| Formula | Space group | Case | Theory | Remark | Result |
|---|---|---|---|---|---|
| bare Ru(0001) | - | reaction Ru(C6H6)(chd) → Ru(chd)* + C6H6* (Ru(C6H6)(chd) = (benzene)(1,3-cyclohexadiene)ruthenium) at a full inhibitor layer of acetic acid (bound by AcOH → C2H3O2* + ½ H2; 7.6 per nm²), less one molecule per cell,, 1.57 nm² cell, gas at 10 Pa | transition-state theory on rev-vdW-DF2//r2SCAN+rVV10 | not checked against measurements; a structure isn't fully relaxed; a surface atom is drawn up, over an unknown barrier; from a constrained structure, not a true saddle; its electronic state is in doubt; the final products' energy is unknown; with estimated vibrations | base-10 logarithm of the per-site net rate in s⁻¹ at 150 °C, assuming no competing reactions -81.1; base-10 logarithm of the per-site net rate in s⁻¹ at 250 °C, assuming no competing reactions -66.0; base-10 logarithm of the per-site net rate in s⁻¹ at 350 °C, assuming no competing reactions -55.8 |
| the aqueous reaction B(NH2)2(NHB(OH)(NH2)) + H2O → B(NH2)3 + B(OH)2(NH2) | - | undissociated molecules at 1 mol/L in pure water, no explicit solvent | LC-ωPBE-D3(BJ)/SMD//B3LYP-D4 | checked against only a few measurements | reaction Gibbs energy Δ_rG at 25 °C -40.6 kJ/mol |
| reaction cyclo[C(CH3)CH2CH2CHCH]* → MeCpH* + H* on Ir(211) | - | MeCpH: 1-methylcyclopentadiene | r2SCAN+rVV10//rev-vdW-DF2 | not checked against measurements | surface reaction energy ΔE, each adsorbate in its own cell -0.96 eV |
| silicon-doped wurtzite GaN (6.25% of the cation sites) with 2.08% compensating cation vacancies | - | stress-free, one Ga₄₄Si₃N₄₈ SQS, homogeneous ferroelectric reversal along the path through the layered-hexagonal nonpolar reference | HSE06 on r2SCAN+rVV10 geometries | - | theoretical energy band gap (at the transition state) 2.63 eV |
| monoclinic zirconium(IV) oxide | P2₁/c | Re_Zr defect, overall spin moment 1 μB when the defect charge is -2, 0 μB when it is -3 | DD-r2SCAN | one charge is never the lowest (negative U); the spin is unsure; the host also self-traps holes; such values missed their lab check | vertical photoluminescence energy for hole capture at charge -3 4.24 eV |
| InGaZnO4 | P2/m | Tc on Ga's site, Ga and Zn ordered in rows, charge +3, spin 1/2, about Cs symmetry, nucleus: Ga with 4 O at 1.84 to 1.91 Å, 3.3 Å from the atom with the most spin | r2SCAN on HSE06 geometries | - | ⁶⁹Ga nuclear quadrupole coupling eQV_zz/h 10.9 MHz; Voronoi atomic spin population ρ 0.006 electrons |
| oxidative attack of HO₂⁻ on the Si–Si bond of the Si(SiH₃)₂(OH)–SiH₃ cluster model of Si in water | - | microsolvated by 3 additional H2O, c(etchant) = 1 mol/L, oxidation in multiple steps | PBE0-D3(BJ)/SMD//B3LYP-D4 | this method missed its lab check | Gibbs energy of activation at 25 °C taken as the largest increase from the reactants or any preceding minimum 41.8 kJ/mol; log10 of the pseudo-first-order Eyring rate constant per bond in s⁻¹ at 25 °C and 1 mol/L etchant 5.5 |
| gas-phase dissociative ionization e⁻ + SiCl(NMe2)2 → Si(NMe2)2⁺ + Cl + 2 e⁻ | - | - | PBE0-D3(BJ)//ωB97X-D3(BJ) | not checked against measurements | minimum energy thermochemically required for the reaction at 0 K 10.39 eV |
| amorphous SiO2 with 4.1 OH per nm² | - | reaction O-H* + Hf(NO3)4 → O-Hf(NO3)3* + HNO3 at a full inhibitor layer of acetic acid (bound by AcOH + OH* → C2H3O2* + H2O; 3.4 per nm²), less one molecule per cell,, 1.45 nm² cell, gas at 10 Pa | transition-state theory on ωB97M-V//r2SCAN+rVV10 | not checked against measurements; one patch of a glass that a learned potential made; the slab has a lower form; with estimated vibrations | activation energy for reaction out of the adsorbed state from the Arrhenius equation at 250 °C 0.90 eV; log10[k(250 °C)/s⁻¹] for the adsorbed precursor state reacting 4.4; log10(k_−1/s⁻¹) for the reverse step at 250 °C 12.4; Arrhenius activation energy of the gaseous product's desorption step, 250 °C 0.55 eV; log10 k_des (k_des in s⁻¹) for the gaseous product at 250 °C 12.7; log10 γ (γ = reaction probability per collision) at 250 °C -1.4 |
| isolated neutral He–Ag atom pair | - | lowest electronic state found, relative to the separated-atom limit | scalar-relativistic PBE0 | not checked against measurements | interatomic potential at 0.7 Å 70.87 eV; interatomic potential at 0.8 Å 44.02 eV; interatomic potential at 0.9 Å 27.80 eV; interatomic potential at 1 Å 17.67 eV; interatomic potential at 1.1 Å 11.29 eV; interatomic potential at 1.2 Å 7.293 eV |
| Pt_2 on clean AlN(101̄0) | - | non-reacted adsorption configuration | DFT-PBEsol | the same calculation in r2SCAN+rVV10 missed its lab check | energy of the heaped or upright form less the flat-lying form 1.91 eV |
| Bi₂CoHf₆ | P6̄2m | r2SCAN-optimized geometry | r2SCAN + SOC + Boltzmann transport with a constant mean free path | the same calculation in r2SCAN missed its lab check; so anisotropic that a polycrystal's value can lie far from the mean | apparent carrier concentration from the magnitude of the mean Hall coefficient at 295 K 0.510 ×10²² cm⁻³ |